Formula & Case & Theory & Remark & Core-level Cu 2p3/2 binding energy (from the Fermi level, calibrated to one measured line) [eV] & Core-level Cu 2p3/2 binding-energy shift (relative to the substrate's own line) [eV] \\
\hline
clean Cu(111) surface & surface Cu atom (bonded to 9 Cu, and to Ga of the adsorbate; 0.1 Å below the adsorbate-free surface's top heavy atom) beside intact adsorbed GaF3, 1.14 nm⁻² coverage & RPBE ΔSCF on r²SCAN+rVV10 geometries & its lab check passed, but had no case like this & 932.99 & 0.18 \\